DFT results

tetragonal V-Cu compound V3Cu4 (space group No. 139) / r2SCAN / volumetric mass density 7.73 g/cc / formation energy ΔEcp relative to the most competing phases 27 meV/atom / cohesive energy (E_coh) 4.20 eV atom⁻¹ / density of states at the Fermi level 0.50 per eV per atom
monoclinic LiAlSiC2 (space group No. 14) / r2SCAN / volumetric mass density 2.67 g/cc / formation energy ΔEcp relative to the most competing phases 82 meV/atom / cohesive energy (E_coh) 5.19 eV atom⁻¹
rhombohedral BaFe6Co6B6 (barium iron cobalt boride) (space group No. 166) / r2SCAN / volumetric mass density 7.33 g/cc / cohesive energy (E_coh) 5.16 eV atom⁻¹ / density of states at the Fermi level 0.565 per eV per atom
monoclinic Cu2ZnSnTe3Se (space group No. 8) / r2SCAN+rVV10 / volumetric mass density 5.99 g/cc / formation energy ΔEcp relative to the most competing phases 42 meV/atom / cohesive energy (E_coh) 3.24 eV atom⁻¹
orthorhombic SnSO4 (space group No. 62) / r2SCAN / volumetric mass density 3.99 g/cc / formation energy ΔEcp relative to the most competing phases 39 meV/atom / cohesive energy (E_coh) 4.36 eV atom⁻¹; vs observed: density = 4.15 g/cm³ (experimental, not X-ray)
Cu2NiSi (space group Cmce) / r2SCAN / volumetric mass density 7.84 g/cc / formation energy ΔEcp relative to the most competing phases 73 meV/atom / cohesive energy (E_coh) 4.48 eV atom⁻¹ / density of states at the Fermi level 0.44 per eV per atom
monoclinic ScO2 (scandium oxide) (space group No. 12) / r2SCAN / volumetric mass density 4.04 g/cc / formation energy ΔEcp relative to the most competing phases 77 meV/atom / cohesive energy (E_coh) 6.38 eV atom⁻¹
triclinic Ti10O19 (titanium oxide) (space group No. 2) / r2SCAN / volumetric mass density 4.27 g/cc / formation energy ΔEcp relative to the most competing phases 4 meV/atom / cohesive energy (E_coh) 6.77 eV atom⁻¹ / density of states at the Fermi level 0.24 per eV per atom; vs observed: Ti10O19 (phase not stated): cohesive energy = 6.5508 eV per atom (0 K)
monoclinic Cu8As15TeO48 (space group No. 5) / r2SCAN / volumetric mass density 5.75 g/cc / formation energy ΔEcp relative to the most competing phases 7 meV/atom / cohesive energy (E_coh) 4.10 eV atom⁻¹ / density of states at the Fermi level 0.16 per eV per atom
Sr3TeO6 (space group R-3) / r2SCAN / volumetric mass density 4.99 g/cc / formation energy ΔEcp relative to the most competing phases 38 meV/atom / cohesive energy (E_coh) 4.99 eV atom⁻¹
trigonal HfPbB (hafnium lead boride) (space group No. 164) / r2SCAN / volumetric mass density 12.02 g/cc / cohesive energy (E_coh) 5.63 eV atom⁻¹ / density of states at the Fermi level 0.506 per eV per atom
tetragonal Ni-Pt compound Ni8Pt (space group No. 139) / r2SCAN / volumetric mass density 11.02 g/cc / formation energy ΔEcp relative to the most competing phases 8 meV/atom / cohesive energy (E_coh) 4.78 eV atom⁻¹ / density of states at the Fermi level 1.18 per eV per atom
Pt14PTe13 (space group R3) / r2SCAN / volumetric mass density 11.17 g/cc / formation energy ΔEcp relative to the most competing phases 28 meV/atom / cohesive energy (E_coh) 4.39 eV atom⁻¹ / density of states at the Fermi level 0.46 per eV per atom
Cu13Be3Ge2 (space group P-6m2) / r2SCAN / volumetric mass density 8.12 g/cc / formation energy ΔEcp relative to the most competing phases 55 meV/atom / cohesive energy (E_coh) 3.86 eV atom⁻¹ / density of states at the Fermi level 0.31 per eV per atom
tetragonal La4Cu2O5Se2 (space group No. 115) / r2SCAN / volumetric mass density 6.41 g/cc / cohesive energy (E_coh) 6.03 eV atom⁻¹
hexagonal La2BeSiO2 (space group No. 194) / r2SCAN / volumetric mass density 5.25 g/cc / formation energy ΔEcp relative to the most competing phases 69 meV/atom / cohesive energy (E_coh) 5.92 eV atom⁻¹
monoclinic BiCu2SbS4 (space group No. 8) / r2SCAN+D4 / volumetric mass density 5.71 g/cc / formation energy ΔEcp relative to the most competing phases 50 meV/atom
Ti3Ru4Sb2 (space group R3m) / r2SCAN / volumetric mass density 8.96 g/cc / formation energy ΔEcp relative to the most competing phases 5 meV/atom / cohesive energy (E_coh) 5.61 eV atom⁻¹
LaInSbN (space group R3m) / r2SCAN / volumetric mass density 6.39 g/cc / formation energy ΔEcp relative to the most competing phases -2 meV/atom / cohesive energy (E_coh) 4.31 eV atom⁻¹
tetragonal Be4CdPo5 (space group No. 82) / SCAN / volumetric mass density 7.35 g/cc
tetragonal Si35C37 (space group No. 115) / r2SCAN / volumetric mass density 3.23 g/cc / formation energy ΔEcp relative to the most competing phases 46 meV/atom / cohesive energy (E_coh) 6.43 eV atom⁻¹
B2 BaSe / r2SCAN+rVV10 / volumetric mass density 5.82 g/cc / cohesive energy (E_coh) 4.70 eV atom⁻¹; vs observed: BaSe (Fm-3m): cohesive energy = 186 kcal/mol (six-coordinate structure); BaSe (cubic, Fm-3m): density = 5.02 g/cm³ (298 K)
monoclinic CdS2 (cadmium sulfide) (space group No. 14) / r2SCAN+rVV10 / volumetric mass density 4.63 g/cc / formation energy ΔEcp relative to the most competing phases 33 meV/atom / cohesive energy (E_coh) 2.99 eV atom⁻¹
monoclinic Bi2SCl4 (space group No. 11) / r2SCAN+rVV10 / volumetric mass density 5.54 g/cc / formation energy ΔEcp relative to the most competing phases 23 meV/atom / cohesive energy (E_coh) 2.95 eV atom⁻¹